Calculated properties

crystal & space group & case & lab value & theory & remark & result \\
\hline
trigonal Al$_2$B$_2$P$_3$As & #156 & - & - & PET-MAD-S 1.6 (machine-learned potential) & - & E$_{form}$ -0.2 eV/atom \\
orthorhombic CaAgTaS$_4$ & #63 & Sb incorporated on the Ca sublattice, substitution level 1/4 & - & SCAN0 & doubtful: a hybrid seldom loses a moment, so this one has probably kept a false state from its start & theoretical maximum bandgap in the neighbourhood of the Fermi energy 1.992 eV; theoretical energy gap between occupied and unoccupied states 0.000 eV; total magnetization of the cell 0.000 μB; largest local spin magnetic moment μ$_{spin}$ 0.000 μB \\
trigonal V$_4$Cr$_2$Mn$_3$ (0001) surface & #164 & 14.9-Å-thick slab & - & HSEsol & doubtful: it includes the strain energy of another functional's geometry & γ$_{surf}$ 3.9 J/m2 \\
Zr$_3$S$_2$Se$_4$ & - & 2D form & - & mBEEF & - & electron affinity (EA) 5.3 eV \\
Sr2Au2PAs & P-6m2 & neutral Au vacancy (next to 3 As), 24-atom cell & - & PBEsol+D3(BJ) & doubtful & total magnetization of the cell 0.333 μB; largest local spin magnetic moment μ$_{spin}$ 0.029 μB \\
Au6Cu & P4/mmm & neutral Au vacancy (12-fold site), 28-atom cell & - & HSE06 & - & density of electronic states g(E) within roughly 0.4 eV on either side of the Fermi level 0.216 states/eV per atom \\
Re2SSeTe2 & - & As dopant on a S site (As_S) in a sheet, substituted fraction x = 1/6 & - & HSE06 & doubtful: the cell isn't fully relaxed & vacuum work function 5.0 eV \\
hexagonal WO3 & P6/mmm & Pt substituting for W, 16.7% Pt & WO3 (hexagonal, P6/mmm): optical gap 3.17 eV (nanostructure, hydrothermal nanosheet film grown with 20% ethanol, UV-Vis Tauc plot) & TASK & - & theoretical maximum bandgap in the neighbourhood of the Fermi energy 1.038 eV; theoretical energy gap between occupied and unoccupied states 0.000 eV \\
monoclinic In$_4$AlAs$_3$Sb$_2$ (010) surface & #8 & 6.5-Å-thick slab & - & r²SCAN & - & average distance from each atom to its closest neighbor 2.609 Å; height difference between the highest and lowest nuclei in the film 5.240 Å; smallest interatomic separation 2.424 Å \\
tetragonal Co$_8$NiB$_2$Si$_4$ & #121 & neutral Co-site vacancy, 30-atom supercell & - & MS0 & - & density of electronic states g(E) within roughly 0.4 eV on either side of the Fermi level 0.675 states/eV per atom \\
monoclinic Zr$_2$SnTiTe$_8$ & #12 & - & - & r2SCAN+D3(BJ) & - & density of electronic states g(E) within roughly 0.4 eV on either side of the Fermi level 0.364 states/eV per atom; E$_{mix}$ (ref. Zr$_3$TiTe$_8$ and Sn$_3$TiTe$_8$, both R$\bar{3}$m) 23.12 meV atom⁻¹ \\
trigonal SrCoAsO$_6$ & #149 & neutral interstitial F atom, 27-atom supercell & - & r2SCAN+rVV10 & - & total magnetization of the cell 3 μB; largest local spin magnetic moment μ$_{spin}$ 1.207 μB \\
rutile SnO2 & P42/mnm & As substituting for O, 3.12% As & - & LDA & - & total magnetization of the cell 0.926 μB; largest local spin magnetic moment μ$_{spin}$ 0.562 μB \\
CoNiSi4 & Pmmn & - & - & r²SCAN & - & lattice parameter a 3.764 Å; length of lattice vector b 5.343 Å; length of lattice vector c 7.536 Å; D$_{calc}$ 5.039 g/cm³; average distance from each atom to its closest neighbor 2.290 Å; smallest interatomic separation 2.276 Å \\
Cu2ZnGeSe3Te & Amm2 & - & - & PBEsol & - & mean atomic volume 23 Å3/atom \\
tetragonal AgSn$_4$ (101) surface & #125 & 4.4-Å-thick slab & - & LDA & doubtful & density of electronic states g(E) within roughly 0.2 eV on either side of the Fermi level 0.396 states/eV per atom \\